First-principles data

K2Ni3S4 (Fddd); r²SCAN; total magnetic moment per atom: 0.0 μ_B/atom
CuC₄N₃ (Fdd2, no. 43); r²SCAN; total magnetic moment per atom: 0.0 μ_B/atom
double perovskite PtZnLa₂O₆; r²SCAN; total magnetic moment per atom: 0.0 μ_B/atom
3C-germanium carbide; r²SCAN; total magnetic moment per atom: 0.0 μ_B/atom
CdCuCsI₆ (P2, no. 3); r2SCAN+rVV10; total magnetic moment per atom: 0.0 μ_B/atom
NaGe₆As₆ (C2/m, no. 12); r2SCAN+rVV10; total magnetic moment per atom: 0.0 μ_B/atom
Li4ZnGaAl2 (P-4m2); r²SCAN; total magnetic moment per atom: 0.0 μ_B/atom
Ir3Si (I4/mcm); r²SCAN; total magnetic moment per atom: 0.0 μ_B/atom
CsAuTe (Pmma); r²SCAN; total magnetic moment per atom: 0.0 μ_B/atom
HfNbReRu (F-43m); r²SCAN; total magnetic moment per atom: 0.0 μ_B/atom
Mo₅VK₂S₆ (Pm, no. 6); PBE; total magnetic moment per atom: 0.0 μ_B/atom
AlCr₂Nb (P4₂/mmc, no. 131); PBEsol; total magnetic moment per atom: 0.0 μ_B/atom
NbRb₂OCl₅ (I4mm, no. 107); r²SCAN; total magnetic moment per atom: 0.0 μ_B/atom
NaSn2(AsO4)3 (R-3c); r2SCAN+rVV10; total magnetic moment per atom: 0.0 μ_B/atom
Cs6Te2ClF (Fm-3m); r2SCAN+rVV10; total magnetic moment per atom: 0.0 μ_B/atom
HfRhSn (P-62m); r²SCAN; total magnetic moment per atom: 0.0 μ_B/atom